Simulation summary

monoclinic ordered Hf0.5Zr0.5S2 in P2/m, no. 10 / SevenNet-l3i5+D3(BJ) (machine-learned potential) / average volume per atom: 22.2 Å³/atom